Computed values

Cr2Se2ClI [Pmm2] was studied in revTPSS (remark: doubtful: the gap is so narrow that the bands may be inverted), where its direction-averaged hole mass m_h (harmonic mean) equals 0.363 m₀. Mg2Cd3SeSTe3 [C2221, No. 20] was studied in GGA-PBEsol, where its direction-averaged hole mass m_h (harmonic mean) equals 0.305 m₀ and its mixing enthalpy with respect to I-4m2 Mg2Cd3Se2Te3 and I-4m2 Mg2Cd3S2Te3 equals 0.275 meV atom⁻¹. Mg2CdHg5Se2Te6 [P1] was studied in r²SCAN (remark: doubtful: the gap is so narrow that the bands may be inverted), where its direction-averaged hole mass m_h (harmonic mean) equals 0.087 m₀. Within GGA-PBEsol, Be2Zn3SSe4 [Cm, No. 8] (remark: doubtful) is found to have a direction-averaged hole mass m_h (harmonic mean) of 0.350 m₀. LaYGa2O6 [R32] was studied in rSCAN (remark: doubtful), where its direction-averaged hole mass m_h (harmonic mean) equals 1.697 m₀. Within HSE, Be2SnGeP4 [I-4] is found to have a direction-averaged hole mass m_h (harmonic mean) of 0.255 m₀. Within GGA-PBEsol, Pb5S3Te2 [R-3m, No. 166] is found to have a direction-averaged hole mass m_h (harmonic mean) of 0.117 m₀, an arithmetic mean of the Voigt and Reuss shear moduli of 29.86 GPa, an E_VRH of 75.43 GPa, an elastic stiffness coefficient c11 of 91.34 GPa and an elastic stiffness coefficient c12 of 27.96 GPa. Within r²SCAN, Cs4KNaAs2 [P-6m2, No. 187] (remark: doubtful) is found to have a direction-averaged hole mass m_h (harmonic mean) of 2.406 m₀.